Formula  Functional  Remark  E$_{form}$(B_Al) with respect to BH$_3$(g) − 3/2 H$_2$(g) and solid Al [eV]
B in place of one Al atom 5.4 Å below the Al-terminated Al3Ti(110) surface  RPBE on rescaled rev-vdW-DF2 geometries  the same calculation in rev-vdW-DF2 missed its lab check on pure metals  1.22